A-type lanthanum sesquioxide, Si–Y complex (Si_La–Y_La), charge +1, C1 but nearly Cs symmetry, local vibrational mode: the 2nd highest of 4 by r2SCAN (remark: its lab check passed, but had no case like this) => Δω_harm (²⁸Si→³⁰Si at defect Si) -13.1 1/cm
tungstenite (tungsten(IV) sulfide) (space group P6_3/mmc), vacancy–H complex (V_W–H_i), 2H polytype, at the measured lattice, charge 0, Cs symmetry, local vibrational mode: the 3rd highest of 3, a bend or wag of H across its bond to S by r2SCAN => H→D isotope shift of the defect's harmonic vibrational frequency -179.5 1/cm, H/D wavenumber ratio in the harmonic approximation on deuteration of the defect 1.364, harmonic isotope shift for ³²S → ³⁴S at an S atom 1.35 Å from the defect's H -0.9 1/cm
hexagonal germanium(IV) oxide, substitutional B impurity at the Ge site, charge -1, C2 symmetry, local vibrational mode: the highest of 4, in a phonon gap by r2SCAN (remark: its lab check passed, but had no case like this) => harmonic vibrational frequency shift on substituting ¹⁰B for the defect's ¹¹B 16.7 1/cm
α-gallium mononitride, B–N complex (B_Ga–N_i), charge -1, Cs symmetry, local vibrational mode: the 4th highest of 10 by r2SCAN => harmonic vibrational frequency shift on substituting ¹⁰B for the defect's ¹¹B 4.4 1/cm, change in harmonic vibrational frequency upon ¹⁵N labeling of one ¹⁴N located 1.65 Å from the B of the defect -17.8 1/cm
cubic zinc monoselenide, H interstitial, charge -1, C2v symmetry, local vibrational mode: the 3rd highest of 3, a bend or wag of H across its bonds to Zn and Zn by r2SCAN (remark: the structure may be metastable in r2SCAN) => H→D isotope shift of the defect's harmonic vibrational frequency -216.7 1/cm, H/D wavenumber ratio in the harmonic approximation on deuteration of the defect 1.405
2H-WSe2 (space group P63/mmc), N on Se's site next to Nb on W's site, 2H polytype, at the measured lattice, charge -1, Cs symmetry, local vibrational mode: the 3rd highest of 3 by r2SCAN => ν_harm(¹⁵N) − ν_harm(¹⁴N) for isotopic substitution of the defect N -17.9 1/cm